DFT results

Compound; Space group; Theory; Result
NiRh3Zn2; Cmmm; r2SCAN; "principal component of the electric field gradient at the nickel site 0.93 ×10²¹ V/m²; Ni quadrupolar asymmetry parameter ηQ 0.05; magnitude of the Ni quadrupole coupling constant 3.65 MHz; max. NQR freq. (Ni) 1.82 MHz"
Nb6WFe; I4/mmm; r2SCAN; "principal component of the electric field gradient at the tungsten site -19.4 ×10²¹ V/m²; W quadrupolar asymmetry parameter ηQ 0.00; principal component of the electric field gradient at the iron site -1.50 ×10²¹ V/m²; Fe quadrupolar asymmetry parameter ηQ 0.00"
MnNi6Pt5; Cmmm; r2SCAN; "principal component of the electric field gradient at the manganese site 2.48 ×10²¹ V/m²; Mn quadrupolar asymmetry parameter ηQ 0.27; magnitude of the Mn quadrupole coupling constant 19.8 MHz; max. NQR freq. (Mn) 5.86 MHz"
LaMg2Ga; Cmcm; r2SCAN; "principal component of the electric field gradient at the lanthanum site 11.9 ×10²¹ V/m²; La quadrupolar asymmetry parameter ηQ 0.58; magnitude of the La quadrupole coupling constant 59.4 MHz; max. NQR freq. (La) 12.3 MHz; principal component of the electric field gradient at the magnesium site -0.40 ×10²¹ V/m²; Mg quadrupolar asymmetry parameter ηQ 0.58"